Compound & Space group & Functional & Result \\
\hline
YPtAl4Ge2 & R-3m & DFT (r2SCAN) & avg. Bader charge (Y) 1.72 e; avg. Bader charge (Pt) -4.51 e; avg. Bader charge (Al) 1.90 e; avg. Bader charge (Ge) -2.41 e \\
UHgTlBr$_6$ & P-31c, #163 & r²SCAN+U & avg. Bader charge (Tl) 0.75 e; avg. Bader charge (Hg) 0.09 e; avg. Bader charge (U) 2.28 e; avg. Bader charge (Br) -0.52 e \\
InBa$_5$Br$_5$ & C2/m, #12 & r²SCAN+rVV10 & avg. Bader charge (Ba) 1.31 e; avg. Bader charge (In) -2.20 e; avg. Bader charge (Br) -0.87 e \\
C$_2$H$_5$F$_6$N$_2$Sb & P2$_1$/c, #14 & r²SCAN+rVV10 & avg. Bader charge (Sb) 3.40 e; avg. Bader charge (C) 0.71 e; avg. Bader charge (N) -1.19 e; avg. Bader charge (H) 0.38 e; avg. Bader charge (F) -0.72 e \\
Nb$_3$LiO$_8$ & P2$_1$/c, #14 & DFT (r2SCAN) & avg. Bader charge (Li) 0.92 e; avg. Bader charge (Nb) 2.88 e; avg. Bader charge (O) -1.19 e \\
FeCu5 & Amm2 & DFT (r2SCAN) & avg. Bader charge (Fe) 0.34 e; avg. Bader charge (Cu) -0.07 e \\
Pd3Tl2S2 & R-3m & DFT (r2SCAN) & avg. Bader charge (Pd) 0.04 e; avg. Bader charge (Tl) 0.51 e; avg. Bader charge (S) -0.57 e \\
Y4Ni3C5 & C2/m & DFT (r2SCAN) & avg. Bader charge (Y) 1.73 e; avg. Bader charge (Ni) -0.29 e; avg. Bader charge (C) -1.21 e \\
MgCuSn2P4 & I-4 & DFT (r2SCAN) & avg. Bader charge (Mg) 1.60 e; avg. Bader charge (Cu) 0.33 e; avg. Bader charge (Sn) 0.98 e; avg. Bader charge (P) -0.97 e \\
SnCoMn & Pmmn, #59 & DFT (r2SCAN) & avg. Bader charge (Mn) 0.51 e; avg. Bader charge (Co) -0.47 e; avg. Bader charge (Sn) -0.03 e \\
Ta$_2$CuSr$_3$O$_9$ & C2/m, #12 & r²SCAN+U & avg. Bader charge (Sr) 1.65 e; avg. Bader charge (Cu) 1.30 e; avg. Bader charge (Ta) 2.96 e; avg. Bader charge (O) -1.35 e \\
CuPdZr2F11 & C2/m & DFT (r2SCAN) & avg. Bader charge (Cu) 1.05 e; avg. Bader charge (Pd) 1.27 e; avg. Bader charge (Zr) 2.89 e; avg. Bader charge (F) -0.74 e \\